Compound & Case & Theory & Remark & Result \\
\hline
surface reaction CH$_3$CCH_ads → CH$_3$C_ads + CH_ads at the Co/Si-terminated (110) surface of CoSi$_2$ & - & rev-vdW-DF2 & not checked against measurements & reaction energy relative to isolated adsorbed species, without coadsorbate interactions 0.36 eV \\
a-ZrSiO$_4$ & reaction Si-O + NH3 → Si-NH2 + H-O of one molecule with one Si-O bond, at one 1.68 Å bond picked for a low product, with the attacked Si bonded to 4 O, and the leaving O to 1 Si and 2 Zr at angles of 101° and 129° to the bond & rev-vdW-DF2 on r2SCAN+rVV10 geometries & the same calculation in r2SCAN+rVV10 missed its lab check on reaction energies; a learned potential made the glass; other bonds change too; the search is unsure in glasses with a metal & product-state energy with the free molecule plus empty glass as the zero of energy (negative = more stable) -0.95 eV \\